Computed values

When In1 N3 Sc2 [P3̄m1] (uniaxially strained by +0.5% along [0001]) is calculated with GW (G₀W₀@r2SCAN), the calculated bandgap energy is 2.05 eV.